First-principles data

With r2SCAN, we obtain for a Ga atom (bonded to 5 O; 3.33 Å from the defect) at an O vacancy holding one H (charge +1; as H on metal; the missing O was bonded to 1 In and 2 Ga; nearest metals In at 1.6 Å, Ga at 1.9 Å, Ga at 3.2 Å, In at 3.2 Å and Ga at 3.3 Å) in In-Ga-O in the amorphous phase (In:Ga at. ratio 2:1) (remark: such values missed their lab check; a learned potential made the glass; includes a lasting rearrangement of the glass) a ⁷¹Ga quadrupolar coupling constant C_Q of -17.4 MHz and an EFG tensor asymmetry of 0.49.